Calculated properties

DFT (PBEsol) gives Zn5ScMg4(110) surface (space group #123) (4.6 Å film) (remark: doubtful: the cells may differ in a second way, such as a distortion that only some of them made, so their differences needn't come from the stated change) a vacuum work function of 3.64 eV.
HSE06 hybrid DFT predicts that LiRbCl2(100) surface (space group #129) (4.7 Å film) has an E_vac − E_CBM of 1.33 eV.